Simulation summary

Formula  Symmetry  System  Theory  Remark  Result
Ga vacancy near the GaN(0001)/Al2SiO5 interface  -  3.5 Å into the GaN from interface 1, the Ga face, (0001), of GaN against Al2SiO5  DFT-r2SCAN  one site in one model; the defect moves or rebonds away from this site; includes a wider rearrangement of the stack; an unsure charge correction; the same calculation in HSE06 missed its lab check  ε(+4/+3) − E_VBM, GaN 0.22 eV
a free-standing (210) film of 8 cation layers cut from antipolar orthorhombic (Pbca) Hf0.5Zr0.5O2  -  indexed on a 10.0 × 5.2 × 5.1 Å cell, Hf and Zr in alternate planes, with 3 H2O taken up on each face per 73 Å² cell  r²SCAN+rVV10  not checked against measurements; sensitive to the arrangement of H; the k-mesh can miss a band edge  ionization energy of the surface with the higher vacuum level 6.25 eV; ionization energy of the surface with the lower vacuum level 6.18 eV; electron affinity χ on the side with the higher vacuum level 2.19 eV; EEA on the low-vacuum-level side of the slab 2.11 eV; calculated band gap (counting any surface states) 4.1 eV
alpha-quartz SiO2  P3221  Ga on Si's site next to Zr on Si's site, net spin 2 μB at charge +1 and 1 μB at charge 0, in a metastable form at charge 0  DFT-r2SCAN  it has rearranged away from the named sites; the same atoms are lower as another defect; one charge would lose its carrier to a band; such energies were too low in their lab check  vertical emission energy for radiative electron capture at charge state +1 4.31 eV; vertical excitation energy from the VBM to the defect level, initial charge state +1 2.30 eV
AlNb3  Pm-3n, no. 223  freestanding 0.63-nm-diameter nanowire oriented along the [111] direction, 16 atoms per repeat, as Al4Nb12, 300 K, current along the wire  RPBE on rescaled r²SCAN geometries  not checked against measurements; partly reconstructed from the ideal cut; functionals differ widely on its moments; its moments gain little, and may vanish with more k-points; gapped, so only thermal carriers conduct and the value is very unsure  ballistic Landauer conductance 0.258 G₀; ballistic conductance per unit area 0.0630 ×10¹⁵ S/m²; area-normalized ballistic conductance relative to bulk 0.0626; CRTA conductivity divided by the bulk value at identical τ 0.0238
Zn at the coincidence interface of Ir(111) with Si-terminated 3C-SiC(111)  -  one solute atom per 0.77 nm², matched at 4:3 surface cells, rotated by 30°, SiC strained by 1.9% and 1.9%  DFT-r2SCAN  this method missed its lab check; an idealized interface, with no sites tried inside the SiC; the conductor would break within itself first  Rice-Wang change in cleavage work per impurity atom (negative when embrittling), impurity left on the Ir side of the cleaved interface -0.10 eV; change in work of separation per unit area (solute on the Ir fracture surface) -0.02 J/m^2
ScF3(100) at its fivefold site  -  ligand transfer F* + TiCl4 → Cl* + TiFCl3, which hands Cl to a top Sc atom (originally bonded to 5 F), 1.62 nm² cell  r²SCAN+rVV10  this method missed its lab check on barriers; a higher saddle may lie on the way; a lower path may exist; a more strongly bound state lies off this path  effective barrier including desorption, defined as the largest rise from any state to a later state 1.56 eV
reaction Cu(Me-amd)* → Cu* + Me-amd* on Al-terminated θ-CuAl2(001) precovered with 15.7 Al per nm²  -  1.46 nm² cell, Me-amd: N,N'-dimethylacetamidinate  r²SCAN+rVV10//rev-vdW-DF2  the same calculation in rev-vdW-DF2 missed its lab check on clean surfaces' barriers  transition-state energy relative to the gas-phase reactant -4.92 eV
monoclinic HfO2  -  yttrium-zirconium pair (Y(Hf)–Zr(Hf)), charge +1, spin 1, about C1 symmetry, nucleus: O with 3 Hf at 2.08 to 2.36 Å and 1 O at 2.27 Å, 2.67 Å from the atom with the most spin  DFT-HSE06  -  ¹⁷O isotropic hyperfine coupling constant -33.2 MHz; A_dip(¹⁷O) (A∥ = A_iso + 2A_dip) -34.1 MHz; eQV_zz/h at the ¹⁷O nucleus -7.23 MHz; nuclear quadrupole coupling asymmetry η 0.26; spin-up minus spin-down electron count in the atom's Voronoi cell 0.506 electrons; l = 0 projected spin population in the atom's PAW sphere 0.012 electrons
Si-terminated IrSi(011) with one Ir atom 0.8 Å below the surface replaced by Pd  -  axes b < a < c  r²SCAN+rVV10 on rescaled rev-vdW-DF2 geometries  the same calculation in rev-vdW-DF2 missed its lab check on pure metals  Pd-for-Ir substitution energy vs. solid palladium and iridium -0.26 eV; energy change on moving the impurity to this site from an equivalent site 3.5 Å below the surface -0.21 eV
a-Si3N4 with 4.3 NH2/nm² and 4.3 NH/nm²  -  etch step (*N)3Si(OH) + H2O(g) → (*N)2Si(OH)2 + *NH (H2O breaking the Si-N back bond, with a neighbouring group of the surface as the proton's relay), at the Si that starts bonded to O at 1.65, N at 1.73, N at 1.78 and N at 1.79 Å, whose 1.73 Å bond breaks, 1.16 nm² cell  r²SCAN+rVV10  one patch of a glass that a learned potential made; one site of one small amorphous model; the surface is metastable, as it has a lower form  calculated band gap of the thin slab before the reaction step, including surface states 3.79 eV
wurtzite GaN co-doped with Mg (8.33% of cation sites) and Si (8.33% of cation sites)  -  (0001) film at +2% biaxial strain, one quasi-random Ga40Mg4Si4N48 cell  r²SCAN+rVV10  -  effective coordination number of nitrogen 3.8; average bond distance of N to its bonded neighbors 1.943 angstrom
HfO4Si  I4_1/amd, no. 141  boron-vacancy pair (B(Si)–V(O)), charge +2, spin 1/2, about Cs symmetry, nucleus: Hf with 8 O at 2.10 to 2.31 Å, 4.07 Å from the atom with the most spin  DFT-HSE06  -  spin-up minus spin-down electron count in the atom's Voronoi cell 0.002 electrons; d-projected spin magnetization within the atom's PAW sphere 0.002 electrons